First-principles data

Task: estimate the transition-state theory on r²SCAN+rVV10 result for the reaction O-H* + HfCl4 → O-HfCl3* + HCl at a full inhibitor layer of aniline (bound by aniline + OH* → C6H6N* + H2O; 4.2 per nm²), less one molecule per cell, on amorphous HfO2 surface with an OH density of 6.7 nm⁻² (cell footprint 1.19 nm², gas pressure set to 10 Pa) (remark: not checked against measurements; from a constrained structure, not a true saddle; one patch of a glass that a learned potential made; the top may be a constrained point on the way into the layer; with estimated vibrations).
Answer: log10 of the reaction probability per surface collision at 250 °C -1.0

Task: estimate the optB88-vdW//r²SCAN+rVV10 result for the reaction O-[C6H11]* + MoCl5 → O-MoCl4* + [C6H11]Cl* at a full inhibitor layer of 3-hexyne (bound by hexyne + H* → C6H11*; 2.8 per nm²), less one molecule per cell, on wurtzite CoO(0001) with 5.7 bridging OH per nm² (a model of native cobalt oxide) (1.40 nm² supercell) (remark: not checked against measurements; an unconfirmed saddle; its electronic state is in doubt; this method nearly closes the oxide's gap).
Answer: TS energy relative to separated reactants -0.54 eV and barrier height measured from the adsorbed state 2.27 eV

Task: estimate the transition-state theory on HSE06-D3(BJ)//r²SCAN+rVV10 result for the reaction O-H* + Ru(tmm)(CO)3 → O-Ru(CO)3(tmm·H)* (Ru(tmm)(CO)3 = tricarbonyl(trimethylenemethane)ruthenium) at a full inhibitor layer of pyridine (bound by pyridine → C5H4N* + H*; 2.0 per nm²) on a-MoO3 with 4.1 OH/nm² (Mo native oxide model) (cell footprint 1.46 nm², gas pressure set to 10 Pa) (remark: not checked against measurements; a structure isn't fully relaxed; from a constrained structure, not a true saddle; one patch of a glass that a learned potential made; with estimated vibrations).
Answer: Arrhenius activation energy for reaction from the adsorbed state (250 °C) 1.20 eV, log10 of the forward rate constant from the adsorbed state (s⁻¹) at 250 °C 1.6 and log10 of the forward turnover frequency in s⁻¹ at 250 °C, neglecting the reverse reaction -3.7

Q: What does transition-state theory on r²SCAN+rVV10 give for the reaction Ru(EtCp)2 → C14H17Ru* + H* (by C-H scission; Ru(EtCp)2 = bis(ethylcyclopentadienyl)ruthenium) at a full inhibitor layer of butanethiol (bound by BuSH → C4H9S* + ½ H2; 7.0 per nm²) on clean Rh(111) surface (cell footprint 0.99 nm², gas pressure set to 10 Pa) (remark: not checked against measurements; a surface atom is drawn up, over an unknown barrier; from a constrained structure, not a true saddle; r2SCAN+rVV10's magnetism here may be an artefact; with estimated vibrations)?
A: The log10 of the pre-exponential factor for the reaction from the adsorbed state in s⁻¹ at 250 °C is 13.0 and the log10 of the forward rate constant from the adsorbed state (s⁻¹) at 250 °C is -37.6.

Task: estimate the HSE06-D3(BJ)//r²SCAN+rVV10 result for H2 adsorbed on hydroxylated monoclinic ZrO2(-111), with 4.5 bridging OH per nm², carrying the product of O-H* + Mo(NtBu)2(NMe2)2 → O-Mo(NtBu)2(NMe2)* + HNMe2 (1.33 nm² supercell) (remark: not checked against measurements).
Answer: molecular adsorption energy (negative if bound) -0.12 eV

Task: estimate the transition-state theory on optB88-vdW//r²SCAN+rVV10 result for the reaction Ru(EtCp)2 → C14H17Ru* + H* (by C-H scission; Ru(EtCp)2 = bis(ethylcyclopentadienyl)ruthenium) at a full inhibitor layer of butylphosphonic acid (bound by BuPO3H2 → PC4H10O3* + ½ H2; 5.4 per nm²), less one molecule per cell, on clean Cu(111) surface (cell footprint 1.48 nm², gas pressure set to 10 Pa) (remark: not checked against measurements; an unconfirmed saddle; the inhibitors move aside, over an unknown barrier; the reference layer relaxed to a lower form; with estimated vibrations).
Answer: log10 of the forward rate constant from the adsorbed state (s⁻¹) at 250 °C -12.0

Task: estimate the optB88-vdW//r²SCAN+rVV10 result for the reaction Ru(EtCp)2 → C14H17Ru* + H* (by C-H scission; Ru(EtCp)2 = bis(ethylcyclopentadienyl)ruthenium) at a full inhibitor layer of bis(dimethylamino)dimethylsilane (bound by SiMe2(NMe2)2 → SiC6H17N2* + ½ H2; 0.7 per nm²) on clean Co(0001) surface (1.47 nm² supercell) (remark: not checked against measurements; the inhibitors move aside, over an unknown barrier).
Answer: barrier height measured from the adsorbed state 0.43 eV

Q: What does r²SCAN+rVV10 give for the reaction C4H10N* → C4H9* + HN* at a full inhibitor layer of butylamine (bound by BuNH2 → C4H10N* + ½ H2; 5.9 per nm²) on bare Mo(110) (1.54 nm² cell) (remark: this method missed its lab check on layers' densities and losses; the products may lie far above their lowest places)?
A: The E_rxn, adsorbed final state is -0.58 eV.